Formula  Case  Method  Remark  Result
clean (110) facet of Mo  reaction MoF6 → MoF4* + F* + F* at a full inhibitor layer of butanethiol (bound by BuSH → C4H9S* + ½ H2; 5.9 per nm²), 1.54 nm² cell  r2SCAN+rVV10  not checked against measurements; the inhibitors move aside, over an unknown barrier  reaction energy to the adsorbed products, relative to the separated reactants -1.82 eV
amorphous SiO2 with 4.1 OH per nm²  reaction Ru(tmm)(CO)3 → Ru(tmm)(CO)2* + CO (Ru(tmm)(CO)3 = tricarbonyl(trimethylenemethane)ruthenium) at a full inhibitor layer of phenylphosphonic acid (bound by PhPO3H2 + OH* → PC6H6O3* + H2O; 3.4 per nm²), less one molecule per cell,, 1.45 nm² cell  r2SCAN+rVV10  not checked against measurements; one patch of a glass that a learned potential made; the slab has a lower form  reaction energy to the adsorbed products, relative to the separated reactants 1.90 eV
clean (110) facet of W  reaction MoCl5 → MoCl4* + Cl* at a full inhibitor layer of benzoic acid (bound by PhCOOH → C7H5O2* + ½ H2; 2.0 per nm²), 1.48 nm² cell  optB88-vdW//r2SCAN+rVV10  not checked against measurements; the inhibitors move aside, over an unknown barrier  reaction energy to the adsorbed products, relative to the separated reactants -1.50 eV
clean (110) facet of Cu  reaction MoO2Cl2 → MoO2Cl* + Cl*, 1.08 nm² cell  rev-vdW-DF2//r2SCAN+rVV10  not checked against measurements; a structure isn't fully relaxed  reaction energy before product desorption, relative to the separated reactants, with the surface annealed -2.20 eV
2×1-reconstructed Si(100) with both atoms of each dimer terminated by one Cl apiece  reaction RuO4 → RuO3* + O* (opening one of the surface's Si-Si bonds, with one of its O inserted into a bond of the surface), 1.18 nm² cell  r2SCAN+rVV10  not checked against measurements; a structure isn't fully relaxed; the product isn't quite the equation's  reaction energy to the adsorbed products, relative to the separated reactants -4.23 eV
disordered RuO2 layer on Ru(0001), with 3.8 OH per nm² (a model of ruthenium's native oxide), carrying the product of O-H* + MoF6 → O-MoF5* + HF  reaction MoF5* + H2 → MoHF4* + HF, 1.57 nm² cell  r2SCAN+rVV10  not checked against measurements; one patch of a glass that a learned potential made; the precursor's own reaction is doubtful; the product isn't quite the equation's  reaction energy to the adsorbed products, relative to the separated reactants 1.25 eV; reaction energy to the fully separated products, referenced to the separated reactants 1.33 eV
bare TiN(100) surface  reaction GaMe3 → GaMe2* + Me* (GaMe3 = trimethylgallium) at a full inhibitor layer of butanethiol (bound by BuSH → C4H9S* + ½ H2; 5.6 per nm²), less one molecule per cell,, 1.78 nm² cell  optB88-vdW//r2SCAN+rVV10  not checked against measurements; the inhibitors move aside, over an unknown barrier; the reference layer relaxed to a lower form  reaction energy to the adsorbed products, relative to the separated reactants 0.76 eV
unpassivated a-HfO$_2$ slab without adsorbates  reaction [C2H6N]* + Ru(tmm)(CO)3 → [C2H6N]Ru(tmm)(CO)2* + CO (Ru(tmm)(CO)3 = tricarbonyl(trimethylenemethane)ruthenium) at a full inhibitor layer of (dimethylamino)trimethylsilane (bound by SiMe3(NMe2) → SiC3H9* + C2H6N*; 0.8 per nm²), 1.19 nm² cell  rev-vdW-DF2//r2SCAN+rVV10  not checked against measurements; one patch of a glass that a learned potential made  reaction energy to the adsorbed products, relative to the separated reactants 0.64 eV; reaction energy to the fully separated products, referenced to the separated reactants 1.02 eV
clean (0001) facet of Ru  reaction [C4H10O3Si]H* + Hf(NMe2)4 → [C4H10O3Si]Hf(NMe2)3* + HNMe2 (Hf(NMe2)4 = tetrakis(dimethylamido)hafnium) at a full inhibitor layer of butyltrihydroxysilane (bound by Si(nBu)(OH)3 → SiC4H11O3* + ½ H2; 5.1 per nm²), less one molecule per cell,, 1.57 nm² cell  optB88-vdW//r2SCAN+rVV10  not checked against measurements; a product has no bond to the surface, and might desorb; the reference layer relaxed to a lower form  reaction energy to the adsorbed products, relative to the separated reactants -0.92 eV; reaction energy to the fully separated products, referenced to the separated reactants -0.56 eV
amorphous MoO$_3$ with 4.1 × 10¹⁴ OH/cm² (model of Mo native oxide)  reaction O-H* + Ru(tmm)(CO)3 → O-Ru(CO)3(tmm·H)* (Ru(tmm)(CO)3 = tricarbonyl(trimethylenemethane)ruthenium) at a full inhibitor layer of pyridine (bound by pyridine → C5H4N* + H*; 2.0 per nm²), 1.46 nm² cell  r2SCAN+rVV10  not checked against measurements; a structure isn't fully relaxed; its electronic state is in doubt; one patch of a glass that a learned potential made  reaction energy to the adsorbed products, relative to the separated reactants -0.84 eV
unpassivated a-Al$_2$O$_3$ slab without adsorbates  reaction Ru(tmm)(CO)3 → Ru(tmm)(CO)2* + CO (Ru(tmm)(CO)3 = tricarbonyl(trimethylenemethane)ruthenium) at a full inhibitor layer of aniline (bound by aniline → C6H6N* + H*; 2.7 per nm²), 1.11 nm² cell  HSE06-D3(BJ)//r2SCAN+rVV10  not checked against measurements; one patch of a glass that a learned potential made  reaction energy to the adsorbed products, relative to the separated reactants 1.67 eV; reaction energy to the fully separated products, referenced to the separated reactants 1.42 eV
wurtzite CoO(0001) with 5.7 bridging OH per nm² (a model of cobalt's native oxide)  reaction O-H* + Mo(cht)(CO)3 → O-Mo(CO)3(cht·H)* (Mo(cht)(CO)3 = tricarbonyl(cycloheptatriene)molybdenum), 1.40 nm² cell  r2SCAN+rVV10  not checked against measurements  reaction energy to the adsorbed products, relative to the separated reactants -0.56 eV